Computed values

Q: What does MS-PBEl give for La$_{4}$YBiO$_{6}$ (C2/m, No. 12)?
A: The calculated band gap is 0.00 eV.

Q: What does DFT-PBEsol give for Ag$_{2}$PbSeTe$_{2}$ (Cmc2$_{1}$, No. 36)?
A: The bulk modulus is 45 GPa.

Task: estimate the TM result for LaGdY$_{2}$Bi$_{2}$ (C2/m, No. 12).
Answer: net moment 1.31 μB/atom

Q: What does vdW-DF-C09 give for LaZnAs (P3m1)?
A: The density of states within about 0.2 eV of the Fermi level is 0.117 states/eV per atom.

Task: estimate the DFT-PBEsol result for CdN6 (C2) (at 15 GPa).
Answer: calculated smallest direct gap 1.419 eV

Task: estimate the DFT (r2SCAN) result for NaPt$_{2}$S$_{3}$ (R$\bar{3}$m, No. 166) (in the unit cell of NaPt$_{2}$Se$_{3}$) (remark: without LO-TO splitting).
Answer: top optical phonon 347 cm-1

Q: What does r2SCAN+D3(BJ) give for V$_{3}$Te$_{2}$ (I4/mmm, No. 139) (remark: without LO-TO splitting)?
A: The top optical phonon is 347 cm-1.

Q: What does DFT (LDA) give for Pd2AlSn3 (Pn-3m) (remark: doubtful: it includes the strain energy of another functional's geometry)?
A: The energy of mixing from PdAl2 and PdSn2 in the Fm-3m structure is 27.86 meV/atom.

Q: What does PBEsol+SOC give for Mg$_{3}$TaIr$_{4}$ (P4/mmm, No. 123) (remark: doubtful: it includes the strain energy of another functional's geometry)?
A: The energy of formation is -0.50 eV/atom.

Q: What does DFT-PBEsol give for Rb2LaBiS4 (P2/m)?
A: The mean electron mass is 0.40 m_e.

Q: What does optB88-vdW give for ordered CaAuAs$_{0.5}$Sb$_{0.5}$ (P3m1, No. 156) (remark: without LO-TO splitting)?
A: The top optical phonon is 204 cm-1.

Task: estimate the DFT-PBEsol result for molybdenum(III) oxide (R$\bar{3}$c, No. 167) (uniaxial [11$\bar{2}$0] strain of +0.5%).
Answer: lowest optical phonon at the zone centre (negative if imaginary) 242.4 cm⁻¹

Task: estimate the DFT-PBEsol result for KZrSbO5 (C2/c) (on the lattice of KZrPO5).
Answer: lowest optical phonon at the zone centre (negative if imaginary) -83.59 cm⁻¹, mean electronic relative permittivity 4.139 and long-wavelength refractive index (mean over directions) 2.034

Q: What does hybrid DFT (HSE06) give for Na$_{2}$AcYTe$_{3}$S (Pm, No. 6)?
A: The mean electron mass is 0.48 m_e.

Q: What does PET-OMAD-S (machine-learned potential) give for ordered NaIn$_{0.5}$Ga$_{0.5}$S$_{2}$ (I$\bar{4}$, No. 82)?
A: The shear modulus (Hill average) is 8.78 GPa, the Young's modulus (Hill average) is 24.09 GPa, the elastic constant C11 is 64.74 GPa, the elastic constant C12 is 27.89 GPa, the elastic constant C13 is 30.81 GPa and the elastic constant C33 is 26.72 GPa.

Task: estimate the PET-OMat-S (machine-learned potential) result for CaCu$_{4}$In (F$\bar{4}$3m, No. 216) (uniaxial [001] strain of +0.75%) (remark: without LO-TO splitting).
Answer: top optical phonon 241 cm-1